Computed values

With r²SCAN+rVV10, we obtain for CePaTe$_4$ (Imm2) a cerium 5d occupation number per atom of 2.0, a cerium 4f occupation number per atom of 1.2, a Ce 4f-band center vs. E$_F$ (occupied states) of -0.61 eV, a protactinium 6d occupation number per atom of 2.8, a protactinium 5f occupation number per atom of 1.8 and a Pa 5f-band center vs. E$_F$ (occupied states) of -1.32 eV.
With r²SCAN+rVV10, we obtain for Ba$_2$PtGe (R3m) a germanium 4p occupation number per atom of 3.6 and a Ge 4p-band center vs. E$_F$ (occupied states) of -2.32 eV.
With DFT (r2SCAN), we obtain for Sr6AlRu2O12 (C2/m) an aluminum 3p occupation number per atom of 0.6, an Al 3p-band center vs. E$_F$ (occupied states) of -5.34 eV, a ruthenium 4d occupation number per atom of 5.8, a Ru 4d-band center vs. E$_F$ (occupied states) of -4.81 eV, an oxygen 2p occupation number per atom of 5.2 and an O 2p-band center vs. E$_F$ (occupied states) of -3.76 eV.
With DFT (r2SCAN), we obtain for Mg$_5$PdIn$_4$ (P4/mmm) a palladium 4d occupation number per atom of 9.7, a Pd 4d-band center vs. E$_F$ (occupied states) of -3.33 eV, an indium 5s occupation number per atom of 1.4, an In 5s-band center vs. E$_F$ (occupied states) of -5.48 eV, an indium 5p occupation number per atom of 2.8 and an In 5p-band center vs. E$_F$ (occupied states) of -3.05 eV.
With DFT (r2SCAN), we obtain for CoPt$_9$Ga$_2$ (P4/mmm) a cobalt 3d occupation number per atom of 7.5, a Co 3d-band center vs. E$_F$ (occupied states) of -3.04 eV, a platinum 5d occupation number per atom of 8.9, a Pt 5d-band center vs. E$_F$ (occupied states) of -3.53 eV, a gallium 4s occupation number per atom of 1.3 and a Ga 4s-band center vs. E$_F$ (occupied states) of -6.94 eV.
With DFT (r2SCAN), we obtain for Mg$_8$Au$_2$In (Imm2) a gold 5d occupation number per atom of 9.8, an Au 5d-band center vs. E$_F$ (occupied states) of -5.22 eV, an indium 5s occupation number per atom of 1.7, an In 5s-band center vs. E$_F$ (occupied states) of -6.08 eV, an indium 5p occupation number per atom of 4.0 and an In 5p-band center vs. E$_F$ (occupied states) of -2.55 eV.
With DFT (r2SCAN), we obtain for PbU$_2$S$_5$ (P2$_1$/c) a lead 6s occupation number per atom of 1.9, a centre of gravity of the occupied Pb 6s states with respect to the top of the valence band of -7.64 eV, a lead 6p occupation number per atom of 1.4, a uranium 6d occupation number per atom of 2.3, a uranium 5f occupation number per atom of 2.8 and a centre of gravity of the occupied U 5f states with respect to the top of the valence band of -1.02 eV.
Calculations on CuCo$_5$Te$_8$ (F-43m) with DFT (r2SCAN) yield a copper 3d occupation number per atom of 9.8, a Cu 3d-band center vs. E$_F$ (occupied states) of -2.96 eV, a cobalt 3d occupation number per atom of 7.9, a Co 3d-band center vs. E$_F$ (occupied states) of -1.87 eV, a tellurium 5s occupation number per atom of 1.8 and a Te 5s-band center vs. E$_F$ (occupied states) of -11.77 eV.
Calculations on HfRhGa$_4$ (Cmcm) with DFT (r2SCAN) yield a hafnium 5d occupation number per atom of 3.0, a Hf 5d-band center vs. E$_F$ (occupied states) of -2.73 eV, a rhodium 4d occupation number per atom of 8.4, a Rh 4d-band center vs. E$_F$ (occupied states) of -3.24 eV, a gallium 4s occupation number per atom of 1.0 and a Ga 4s-band center vs. E$_F$ (occupied states) of -7.01 eV.
Calculations on BaSr2Ag2 (P4/mbm) with DFT (r2SCAN) yield a barium 5p occupation number per atom of 6.0, a Ba 5p-band center vs. E$_F$ (occupied states) of -14.39 eV, a silver 4d occupation number per atom of 9.9 and an Ag 4d-band center vs. E$_F$ (occupied states) of -4.94 eV.
Calculations on SmDyNCl$_3$ (C2/m) with r²SCAN+rVV10 yield a samarium 5d occupation number per atom of 1.5, a centre of gravity of the occupied Sm 5d states with respect to the top of the valence band of -2.81 eV, a dysprosium 5d occupation number per atom of 1.6, a centre of gravity of the occupied Dy 5d states with respect to the top of the valence band of -2.89 eV, a nitrogen 2p occupation number per atom of 4.1 and a centre of gravity of the occupied N 2p states with respect to the top of the valence band of -1.09 eV.
With DFT (r2SCAN), we obtain for La$_2$Pd$_4$SbAs$_3$ (P-4m2) an antimony 5s occupation number per atom of 1.6, a Sb 5s-band center vs. E$_F$ (occupied states) of -9.82 eV, an antimony 5p occupation number per atom of 3.3, a Sb 5p-band center vs. E$_F$ (occupied states) of -3.90 eV, an arsenic 4s occupation number per atom of 1.6 and an As 4s-band center vs. E$_F$ (occupied states) of -11.47 eV.